Within r2SCAN-D4//PBE0-D3(BJ), the gas-phase reaction Hf(iPr)(OMe)3 → HfH(OMe)3 + propene (remark: not checked against measurements) is found to have a Δ‡H at 298 K (one step) of 135.7 kJ/mol. the gas-phase reaction HfCl3(O2CH) → HfHCl3 + CO2 was studied in ωB97M-V//PBE0-D3(BJ) (remark: not checked against measurements), where its Δ‡H at 298 K (one step) equals 177.1 kJ/mol, its single-step Gibbs free energy barrier at 298 K and 1 bar equals 178 kJ/mol, its single-step Gibbs free energy barrier at 500 K and 1 bar equals 178 kJ/mol and its single-step Gibbs free energy barrier at 700 K and 1 bar equals 179 kJ/mol. Within PW6B95-D3(BJ)//ωB97X-D3(BJ), the gas-phase ligand exchange SiH3N(CH3)2 + Al(CH3)2Cl → SiH2ClN(CH3)2 + AlH(CH3)2 (remark: not checked against measurements; the saddle lies below the separated products) is found to have an enthalpy of activation at 298 K (singlet pathway, from separated reactants) of 30.1 kJ/mol. Within PBE0-D3(BJ), the gas-phase reaction Mo((CH3)3CN)2Cl2 → Mo((CH3)3CN)(NH)Cl2 + CH3C(CH2)CH3 (remark: the same calculation in ωB97M-V missed its lab check on main-group barriers) is found to have a one-step enthalpy of activation, 298 K of 239.2 kJ/mol and an entropy of activation at 298 K and 1 bar for a single step of 24 J/(mol K). the gas-phase reaction AsH2(NiPr2) → AsH + HNiPr2 was studied in CCSD(T)//PBE0-D3(BJ) (remark: not checked against measurements; the products need a change of spin), where its Δ‡H at 298 K (one step) equals 165.9 kJ/mol. Within PBE0-D3(BJ), the gas-phase reaction Ge(dmamp)2 + H2O → Ge(OH)(dmamp) + Hdmamp (dmamp: 1-dimethylamino-2-methyl-2-propoxo) (remark: not checked against measurements; the barrier from the reactants' complex may be much higher) is found to have a single-step enthalpy barrier at 298 K from separated reactants of 53.0 kJ/mol and a single-step activation entropy from isolated reactants at T = 298 K, p = 1 bar of -150 J/(mol K). the gas-phase protolysis Pt(MeCp)(CH3)3 + N2H4 → Pt(NH2NH)(CH3)3 + MeCpH (MeCpH: 1-methylcyclopentadiene) was studied in r2SCAN-D4//ωB97X-D3(BJ) (remark: the same calculation in ωB97M-V missed its lab check on activation energies; the saddle lies below the separated products), where its enthalpy of activation at 298 K (singlet pathway, from separated reactants) equals 72.5 kJ/mol. the gas-phase reaction SiH2Me2 + H2O → SiH2Me(OH) + CH4 was studied in CCSD(T)//PBE0-D3(BJ) (remark: not checked against measurements; the barrier from the reactants' complex may be much higher), where its single-step enthalpy barrier at 298 K from separated reactants equals 194.6 kJ/mol. Within CCSD(T)//PBE0-D3(BJ), the gas-phase reaction S(NEtMe)2 → SH(NEtMe) + MeN=CHMe (remark: not checked against measurements) is found to have a Δ‡H at 298 K (one step) of 379.5 kJ/mol. the gas-phase reaction Sb(OEt)3 → Sb(OH)(OEt)2 + C2H4 was studied in r2SCAN-D4//PBE0-D3(BJ) (remark: not checked against measurements), where its Δ‡H at 298 K (one step) equals 232.0 kJ/mol. Within RPBE//PBE0-D3(BJ), the gas-phase reaction Al(dmap)Cl2 → AlHCl2 + CH3N(CH3)CH2C(CH3)O (dmap: 1-dimethylamino-2-propoxide) (remark: the same calculation in ωB97M-V missed its lab check on main-group barriers; the saddle lies below the separated products) is found to have a one-step enthalpy of activation, 298 K of 217.4 kJ/mol. the gas-phase reaction BMe2Et → BHMe2 + C2H4 was studied in ωB97M(2)//ωB97M-V (remark: the same calculation in ωB97M-V missed its lab check), where its Δ‡H at 298 K (one step) equals 149.2 kJ/mol. the gas-phase reaction CH3C(CH2)NC(CH3)NCCH2 → CH3C(CH2)NCCH2 + CH2CNH was studied in PBE0-D3(BJ) (remark: the same calculation in ωB97M-V missed its lab check on main-group barriers), where its one-step enthalpy of activation, 298 K equals 232.7 kJ/mol and its entropy of activation at 298 K and 1 bar for a single step equals 17 J/(mol K). the gas-phase reaction GeH3(OH) → GeH2 + H2O was studied in CCSD(T)//PBE0-D3(BJ) (remark: not checked against measurements), where its Δ‡H at 298 K (one step) equals 243.0 kJ/mol. Within ωB97M-V//ωB97X-D3(BJ), the gas-phase reaction RuO4 + Si(CH3)(OSiH3)3 → RuO3(OSi(OSiH3)3)(CH3) (second reactant: a molecular model of a methyl; surface modeled: a low-k organosilicate) (remark: not checked against measurements; spin-contaminated) is found to have an enthalpy of activation at 298 K (singlet pathway, from separated reactants) of 232.7 kJ/mol. the gas-phase reaction Al(C2H5)2I → AlH(C2H5)I + C2H4 was studied in r2SCAN+rVV10//PBE0-D3(BJ) (remark: the same calculation in ωB97M-V missed its lab check on main-group barriers; the saddle lies below the separated products), where its one-step enthalpy of activation, 298 K equals 119.1 kJ/mol. Within PBE0-D3(BJ), the gas-phase reaction TiCl3(OMe) → TiHCl3 + HCHO (remark: not checked against measurements; the saddle lies below the separated products) is found to have a Δ‡H at 298 K (one step) of 270.9 kJ/mol and a ΔS‡ (298 K, 1 bar), one step of 1 J/(mol K). Within rev-vdW-DF2//PBE0-D3(BJ), the gas-phase reaction Al(dmap)(CH3)2 → Al(CH3N(CH3)CH2CH(CH2)O)(CH3) + CH4 (dmap: 1-dimethylamino-2-propoxide) (remark: the same calculation in ωB97M-V missed its lab check on main-group barriers) is found to have a one-step enthalpy of activation, 298 K of 252.5 kJ/mol. Within r2SCAN-D4//ωB97X-D3(BJ), the gas-phase oxidative addition Rh(EtCp) + NH3 → RhH(EtCp)(NH2) (remark: the same calculation in ωB97M-V missed its lab check on activation energies) is found to have an enthalpy of activation at 298 K (singlet pathway, from separated reactants) of -19.0 kJ/mol. the gas-phase reaction Zr(NMe2)(OMe)3 → ZrH(OMe)3 + MeN=CH2 was studied in PBE0-D3(BJ) (remark: not checked against measurements; the saddle lies below the separated products), where its Δ‡H at 298 K (one step) equals 174.8 kJ/mol and its ΔS‡ (298 K, 1 bar), one step equals -16 J/(mol K). Within PBE0-D3(BJ)//ωB97X-D3(BJ), the gas-phase reaction SiCl4 + N2H4 → SiCl3NHNH2 + HCl (remark: the same calculation in ωB97M-V missed its lab check on activation energies) is found to have an enthalpy of activation at 298 K (singlet pathway, from separated reactants) of 47.7 kJ/mol. the gas-phase reaction HfCp2Cl2 + Si(NH2)4 → Hf(NHSi(NH2)3)CpCl2 + CpH (second reactant: a molecular model of an amino group; surface modeled: silicon nitride) was studied in PW6B95-D3(BJ)//ωB97X-D3(BJ) (remark: not checked against measurements; another of the model's groups binds in the highest saddle, which may lie too low), where its enthalpy of activation at 298 K (singlet pathway, from separated reactants) equals 67.4 kJ/mol. the gas-phase insertion Pt(CH3)2(cod) + SiCl2 → Pt(SiCl2CH3)(CH3)(cod) (cod: 1,5-cyclooctadiene) was studied in r2SCAN-D4//ωB97X-D3(BJ) (remark: the same calculation in ωB97M-V missed its lab check on activation energies), where its enthalpy of activation at 298 K (singlet pathway, from separated reactants) equals -69.4 kJ/mol. Within CCSD(T)//PBE0-D3(BJ), the gas-phase reaction ZnI2 + H2S → ZnI(SH) + HI (remark: not checked against measurements; the saddle lies below the separated products; the barrier from the reactants' complex may be much higher) is found to have a single-step enthalpy barrier at 298 K from separated reactants of 53.2 kJ/mol. Within ωB97M(2)//PBE0-D3(BJ), the gas-phase reaction Ru(allyl)2(CO)2 + H2 → Ru(allyl)H(CO)2 + propene (remark: not checked against measurements; oxidative addition wasn't searched) is found to have a single-step enthalpy barrier at 298 K from separated reactants of 124.3 kJ/mol. the gas-phase reaction V(NMe2)4 + H2O → V(NMe2)3(OH) + HNMe2 was studied in PBE0-D3(BJ) (remark: not checked against measurements; the barrier from the reactants' complex may be much higher), where its single-step enthalpy barrier at 298 K from separated reactants equals 15.2 kJ/mol and its single-step activation entropy from isolated reactants at T = 298 K, p = 1 bar equals -152 J/(mol K). the gas-phase oxidative addition Mo(CH2CHCH2)Cp(CO) + SiH2Cl2 → Mo(CH2CHCH2)(SiH2Cl)CpCl(CO) was studied in PBE0-D3(BJ)//ωB97X-D3(BJ) (remark: the same calculation in ωB97M-V missed its lab check on activation energies; part of the path wasn't followed, so the barrier may be higher), where its enthalpy of activation at 298 K (singlet pathway, from separated reactants) equals -33.1 kJ/mol. the gas-phase protolysis Cu(hfac)(vtms) + HCl → Cu(vtms)Cl + Hhfac (Hhfac: hexafluoroacetylacetone (enol), hfac: hexafluoroacetylacetonate, vtms: vinyltrimethylsilane, SiC5H12) was studied in PBE0-D3(BJ)//ωB97X-D3(BJ) (remark: the same calculation in ωB97M-V missed its lab check on activation energies; the saddle lies below the separated products), where its enthalpy of activation at 298 K (singlet pathway, from separated reactants) equals -5.9 kJ/mol. Within CCSD(T)//PBE0-D3(BJ), the gas-phase reaction Hf(NMe2)4 → HfH(NMe2)3 + MeN=CH2 (remark: not checked against measurements; the saddle lies below the separated products) is found to have a Δ‡H at 298 K (one step) of 173.1 kJ/mol. Within PBE0-D3(BJ)//ωB97X-D3(BJ), the gas-phase reaction HfI4 + C6H5OH → Hf(OC6H5)I3 + HI (second reactant: a molecular model of a phenolic hydroxyl; surface modeled: an oxidised carbon mask, or a resist) (remark: not checked against measurements) is found to have an enthalpy of activation at 298 K (singlet pathway, from separated reactants) of 9.5 kJ/mol. the metathesis reaction WF6 + Si2H6 → WHF5 + SiH3SiH2F in the gas phase was studied in CCSD(T)//ωB97X-D3(BJ) (remark: not checked against measurements; its basis overbinds saddles with such heavy atoms, so the barrier is probably too low), where its enthalpy of activation at 298 K (singlet pathway, from separated reactants) equals 109.5 kJ/mol. the gas-phase reaction Al(CH3CH(CH2)CH3)2(N(CH3)2) → Al(CH3CH(CH2)CH3)(N(CH3)2)(CH3) + CH3CHCH2 was studied in optB88-vdW//PBE0-D3(BJ) (remark: the same calculation in ωB97M-V missed its lab check on main-group barriers), where its one-step enthalpy of activation, 298 K equals 154.9 kJ/mol.